Crystal, Case, Functional, Remark, ΔE_tot w.r.t. AbA BaC stacking [meV per unit cell]
a bilayer of PtSSe (S-Pt-Se from the bottom) on H-MoTe2 in AbA AcB stacking, "sites lettered from the bottom, anions in capitals, strained to a common lattice", HSE06-D3(BJ) on r²SCAN+rVV10 geometries, "not checked against measurements; sensitive to the layer spacing, which this method didn't relax", 167.87